| compound | space group | theory | bulk modulus [GPa] |
|---|---|---|---|
| Sc3HfN4 | Cmmm | DFT (r2SCAN) | 230 |